Simulation summary

formula; space group; theory; result
HfSc₃N₄; Pm3̄m, #221; DFT (r2SCAN); density of states within about 0.2 eV of the Fermi level 0.141 states/eV per atom
hcp Ag; P63/mmc; DFT-LDA; "density of states within about 0.2 eV of the Fermi level 0.277 states/eV per atom; mean Fermi velocity 13.35 10⁵ m/s"